Simulation summary

As measured, WB (I41/amd) has a formation enthalpy of -17 kcal/mol (298 K). With DFT (r2SCAN), we obtain for WB (Fm3̄m, no. 225) an enthalpy of formation of -0.13 eV/atom.

With DFT (r2SCAN), we obtain for Sr2Fe3O6Cl (Fmm2) an enthalpy of formation of -2.23 eV/atom.

With r2SCAN+U, we obtain for LiMnFeO₄ (Imma, no. 74) an enthalpy of formation of -1.94 eV/atom.

With DFT (r2SCAN), we obtain for Ba₃CuPdO₅ (Cmmm, no. 65) an enthalpy of formation of -2.00 eV/atom.

Calculations on SrRh₂Bi₂ (I4/mmm, no. 139) with r2SCAN+rVV10 yield an enthalpy of formation of -0.42 eV/atom.

Calculations on KCr₂F₆ (P4mm, no. 99) with r2SCAN+U yield an enthalpy of formation of -2.95 eV/atom.

Calculations on V₅F₁₈ (P3̄1m, no. 162) with r2SCAN+U yield an enthalpy of formation of -3.04 eV/atom.

With DFT (r2SCAN), we obtain for CdTi(BO3)2 (P63/m) an enthalpy of formation of -2.56 eV/atom.